| Crystal | Symmetry | Theory | ΔHf [eV per atom] | experimental value |
|---|---|---|---|---|
| BaSi2 | R-3m | r2SCAN+rVV10 | -0.2 | BaSi2 (Pnma): formation enthalpy -36.6 kcal/mol, or -0.529 eV/atom (298 K) |
| rhombohedral CsSeCN | R3m, #160 | r2SCAN+rVV10 | -0.4 | - |
| Ba2LaTaO6 | C2/m | HSE06 | -3.2 | - |
| Chevrel phase LiMo6Se8 | R-3 | r2SCAN | -0.7 | - |